Simulation summary

We ran r²SCAN+rVV10 on Cs2 Pm2 Se6 Zr1 in C2/m and found that its electron mass (along b) is 0.38 m_e, its electron mass (at 19° from the normal to the bc plane) is 0.86 m_e and its electron mass (at 19° from c) is 1.9 m_e.
We ran r²SCAN+rVV10 on As2 K2 Mg1 Yb1 in P4̄m2 and found that its electron mass (in the ab plane) is 0.43 m_e and its electron mass (along c) is 0.60 m_e.
When C1 Cl1 Na3 O3 in R3̄c is calculated with DFT-r2SCAN, the electron mass (in the ab plane) is 0.51 m_e and the electron mass (along c) is 0.59 m_e.
We ran r²SCAN+rVV10 on Bi4 S1 Te5 in Cm and found that its electron mass (along b) is 0.14 m_e, its electron mass (along c) is 0.18 m_e and its electron mass (normal to the bc plane) is 1.1 m_e.
We ran DFT-r2SCAN on Os1 Sb1 Te1 in P2₁/c and found that its electron mass (at 3° from the normal to the bc plane) is 0.95 m_e, its electron mass (at 3° from c) is 1.7 m_e and its electron mass (along b) is 2.1 m_e.
We ran r²SCAN+rVV10 on Pa1 Se3 Tl1 in R3̄ and found that its electron mass (in the ab plane) is 21 m_e and its electron mass (along c) is 25 m_e.
We ran r²SCAN+rVV10 on F2 Fr3 I1 in Immm and found that its electron mass (along b) is 0.32 m_e, its electron mass (along a) is 0.33 m_e and its electron mass (along c) is 0.37 m_e.
We ran r²SCAN+rVV10 on CsAgPb2Cl6 in P1 and found that its electron mass (at 4° from [11−1]) is 0.39 m_e, its electron mass (at 12° from [1−11]) is 1.0 m_e and its electron mass (at 17° from [1−1−1]) is 2.5 m_e.